When an N atom (in C6H18HfMgN3O; bonded to 2 C, Hf and Mg) of the adsorbed product of the step Mg-O-H* + Hf(NMe2)4 → Mg-O-Hf(NMe2)3* + HNMe2 (earlier: MgCp2 binds at O-H and loses Cp as CpH, then H2O replaces the grafted group's Cp with OH, releasing CpH) on α-cristobalite SiO2(101) with 4.9 single silanols per nm² (coverage 0.61 per nm²) is calculated with PBEsol ΔSCF on r²SCAN+rVV10 geometries (remark: its lab check passed, but had no case like this; the product may have lower forms), the core-level N 1s binding energy (from the vacuum level of the adsorbate-free surface, calibrated to one measured line) is 404.07 eV.

When a surface N atom (bonded to 5 Ti, and to Al of the adsorbate; 0.1 Å above the adsorbate-free surface's top heavy atom) beside intact adsorbed AlMe2(OiPr) on clean TiN(100) surface (coverage 0.86 per nm²) is calculated with RPBE ΔSCF on r²SCAN+rVV10 geometries (remark: its lab check passed, but had no case like this), the core-level N 1s binding energy (from the Fermi level, calibrated to one measured line) is 397.13 eV and the core-level N 1s binding-energy shift (relative to the substrate's own line) is -0.09 eV.

When a surface N atom (bonded to H and 2 Si; 1.9 Å below the surface's top heavy atom; one of 9 alike) of β-Si3N4(0001) with 6.0 Cl and 6.0 NH per nm² is calculated with r²SCAN ΔSCF on r²SCAN+rVV10 geometries (remark: its lab check passed, but had no case like this), the core-level N 1s binding energy (from the vacuum level, calibrated to one measured line) is 403.12 eV, the core-level N 1s binding-energy shift (relative to the substrate's own line) is 0.46 eV, the initial-state part of the N 1s shift (relative to the substrate's own line) is -0.02 eV and the final-state (screening) part of the N 1s shift (relative to the substrate's own line) is 0.48 eV.

When an N atom (bonded to 2 H and N; one of 2 alike) of gaseous hydrazine (N2H4) (isolated molecule) is calculated with PBEsol ΔSCF on r²SCAN+rVV10 geometries, the core-level N 1s binding energy (from the vacuum level, calibrated to one measured line) is 406.00 eV and the core-level N 1s binding-energy shift (relative to N bonded to 3 H in gaseous NH3) is 0.48 eV.

When an N atom (bonded to 2 H and N, and to Si of the surface) of intact adsorbed N2H4 on 2×1-reconstructed Si(100) slab with both atoms of every dimer singly F-terminated (coverage 0.85 per nm²) is calculated with PBEsol ΔSCF on r²SCAN+rVV10 geometries, the core-level N 1s binding energy (from the vacuum level of the adsorbate-free surface, calibrated to one measured line) is 407.12 eV.

When an N atom (bonded to 2 C and Si) of intact adsorbed SiH(NMe2)3 on bare α-Al2O3(0001) (coverage 0.73 per nm²) is calculated with PBEsol ΔSCF on r²SCAN+rVV10 geometries (remark: its lab check passed, but had no case like this), the core-level N 1s binding energy (from the vacuum level of the adsorbate-free surface, calibrated to one measured line) is 404.93 eV.

When an N atom (bonded to N, and to 3 Mo of the surface) of intact adsorbed N2O on clean (110) surface of molybdenum (coverage 0.89 per nm²) is calculated with r²SCAN ΔSCF on r²SCAN+rVV10 geometries (remark: at best metastable, as a reacted form is lower), the core-level N 1s binding energy (from the Fermi level, calibrated to one measured line) is 397.84 eV.

We ran HSE06 ΔSCF on r²SCAN+rVV10 geometries on an N atom (bonded to 2 C and Si, and to Al of the surface) of intact adsorbed SiMe3(NMe2) on clean AlN(10-10) surface (coverage 1.08 per nm²) (remark: its lab check passed, but had no case like this; at best metastable, as a reacted form is lower) and found that its core-level N 1s binding energy (from the vacuum level of the adsorbate-free surface, calibrated to one measured line) is 404.85 eV and its core-level N 1s binding-energy shift (relative to the substrate's own line) is 3.73 eV.

We ran PBEsol ΔSCF on r²SCAN+rVV10 geometries on an N atom (bonded to 2 C and Zr; one of 2 alike) of intact adsorbed ZrCp(NMe2)3 on amorphous HfO₂ with a surface OH density of 6.7 nm⁻² (coverage 0.84 per nm²) (remark: its lab check passed, but had no case like this; one small patch, and a learned potential made the glass; a bond of the surface opens) and found that its core-level N 1s binding energy (from the vacuum level of the adsorbate-free surface, calibrated to one measured line) is 402.15 eV.

When an N atom (bonded to 2 C and Ta; N-C 1.45 Å, N-Ta 2.08 Å) of intact adsorbed Ta(NMe2)5 on bare Ir(111) (coverage 0.98 per nm²) is calculated with r²SCAN ΔSCF on r²SCAN+rVV10 geometries (remark: its lab check passed, but had no case like this; partly dissociated, with a bond stretched by over 18%; the hole is probably overscreened in this small cell; a charge-transfer final state, so the main line may lie higher), the core-level N 1s binding energy (from the Fermi level, calibrated to one measured line) is 397.61 eV.

When an N atom (in C11H24HfN3; bonded to 2 C and Hf; N-C 1.44 to 1.45 Å, N-Hf 2.01 Å) of reacted HfCp(NMe2)3 (turned into C11H24HfN3 (with H from the slab, on O)) on hydroxylated (001) face of anatase-phase TiO₂ bearing 4.7 terminal OH groups per square nanometer (coverage 0.78 per nm²) is calculated with r²SCAN ΔSCF on r²SCAN+rVV10 geometries (remark: its lab check passed, but had no case like this; the real surface's full reconstruction is left out; other products may be lower), the core-level N 1s binding energy (from the vacuum level of the adsorbate-free surface, calibrated to one measured line) is 402.71 eV.

When an N atom (in C4H12N2Si; bonded to 2 C and Si) of reacted SiH2(NMe2)2 (split into C4H12N2Si (on O and Ru) and 2 × H (on Ru)) on Ru(0001)-(2×2) with 0.25 ML of O in hcp sites (coverage 0.99 per nm²) is calculated with RPBE ΔSCF on r²SCAN+rVV10 geometries (remark: its lab check passed, but had no case like this; other products may be lower), the core-level N 1s binding energy (from the Fermi level, calibrated to one measured line) is 398.10 eV.

We ran RPBE ΔSCF on r²SCAN+rVV10 geometries on an N atom (bonded to 2 C and Si, and to Rh of the surface; one of 2 alike) of intact adsorbed SiMe2(NMe2)2 on bare Rh(111) (coverage 1.01 per nm²) (remark: its lab check passed, but had no case like this) and found that its core-level N 1s binding energy (from the Fermi level, calibrated to one measured line) is 399.63 eV.

We ran HSE06 ΔSCF on r²SCAN+rVV10 geometries on a surface N atom (bonded to H and 3 Ga; level with the adsorbate-free surface's top heavy atom) beside reacted EtSH (split into C2H5S (on Ga) and H (on N)) on clean GaN(10-10) surface (coverage 1.01 per nm²) (remark: its lab check passed, but had no case like this; other products may be lower) and found that its core-level N 1s binding energy (from the vacuum level of the adsorbate-free surface, calibrated to one measured line) is 402.52 eV and its core-level N 1s binding-energy shift (relative to the substrate's own line) is 0.73 eV.

We ran r²SCAN ΔSCF on r²SCAN+rVV10 geometries on an N atom (bonded to 2 C and Si, and to Ru of the surface; one of 2 alike) of intact adsorbed SiMe2(NMe2)2 on clean RuAl(110) surface (coverage 1.00 per nm²) (remark: its lab check passed, but had no case like this; the hole is probably overscreened in this small cell) and found that its core-level N 1s binding energy (from the Fermi level, calibrated to one measured line) is 399.63 eV.

When an added N atom (bonded to 1 Ti at 2.09 Å and 4 Hf at 2.18 to 2.38 Å; 2.1 Å into the monoclinic HfO2(010) from the electrode's outer plane) at interstitial N (2.1 Å into the monoclinic HfO2(010) from the electrode's outer plane) in a stack of monoclinic HfO2(010) between TiN(001) electrodes is calculated with PBEsol ΔSCF on r²SCAN geometries (remark: atoms' shifts narrowly missed their lab check; one small model of the interface; the stack has a lower, rebuilt form; includes a wider rearrangement of the stack; atoms move off their sites), the core-level N 1s binding energy (from the Fermi level, calibrated to one measured line) is 396.80 eV, the core-level N 1s binding-energy shift (relative to the mean line inside the electrode without the defect) is -0.46 eV, the initial-state part of the N 1s shift (relative to the mean line inside the electrode without the defect) is -0.79 eV and the final-state (screening) part of the N 1s shift (relative to the mean line inside the electrode without the defect) is 0.33 eV.

We ran HSE06 ΔSCF on r²SCAN+rVV10 geometries on an N atom (bonded to H and 2 Si) of gaseous hexamethyldisilazane (SiMe3(NHSiMe3)) (isolated molecule) and found that its core-level N 1s binding energy (from the vacuum level, calibrated to one measured line) is 403.12 eV and its core-level N 1s binding-energy shift (relative to N bonded to 3 H in gaseous NH3) is -2.40 eV.

We ran RPBE ΔSCF on r²SCAN+rVV10 geometries on an N atom (bonded to 3 C; one of 2 alike) of gaseous tetramethylethylenediamine (tmeda) (isolated molecule) and found that its core-level N 1s binding energy (from the vacuum level, calibrated to one measured line) is 404.53 eV and its core-level N 1s binding-energy shift (relative to N bonded to 3 H in gaseous NH3) is -0.99 eV.

We ran r²SCAN ΔSCF on r²SCAN+rVV10 geometries on an N atom (bonded to 2 C and Bi; one of 3 alike) of gaseous tris(dimethylamido)bismuth (Bi(NMe2)3) (isolated molecule) (remark: its lab check passed, but lacked some of these elements) and found that its core-level N 1s binding energy (from the vacuum level, calibrated to one measured line) is 403.01 eV, its core-level N 1s binding-energy shift (relative to N bonded to 3 H in gaseous NH3) is -2.51 eV, its initial-state part of the N 1s shift (relative to N bonded to 3 H in gaseous NH3) is -0.03 eV and its final-state (screening) part of the N 1s shift (relative to N bonded to 3 H in gaseous NH3) is -2.48 eV.

We ran PBEsol ΔSCF on r²SCAN geometries on the mean line of the regular N atoms inside the electrode in a stack of TiN(111)/orthorhombic Hf₀.₅Zr₀.₅O₂/TiN(111) stack with 5.6 additional O atoms per nm² (remark: one small model of the interface; the oxide has a head-to-head domain wall) and found that its core-level N 1s binding energy (from the Fermi level, calibrated to one measured line) is 397.24 eV.